Computed values

DFT-HSE06 gives La2YScO6 (P2_1/c) a calculated E_gap of 6.1 eV.
r²SCAN+D3(BJ) gives PtS2 (R-3m) (at 8 GPa) a calculated E_gap of 0.9 eV. As measured, PtS2 (P-3m1) at ambient pressure has a band gap of 0.95 eV (layer-type structure).
PBEsol+DMFT predicts that Y3TiO (Pm-3m) has a calculated E_gap of 0.0 eV.
HSE06+D3(BJ) gives Bi2TeSeS (C2/m) a calculated E_gap of 0.6 eV.
DFT-PBEsol predicts that Sn6SSe4Te (Cm) (at a pressure of 4.5 GPa) has a calculated E_gap of 0.0 eV.
AK13 gives CsTl2NbTe4 (I-42m) a calculated E_gap of 2.0 eV.
DFT-HSE06 gives TlPtPO6 (P312) a calculated E_gap of 1.9 eV.
SG4 gives Al7P4Sb3 (R3) (-3% biaxial strain in the (11-20) plane, other dimensions held) a calculated E_gap of 0.8 eV.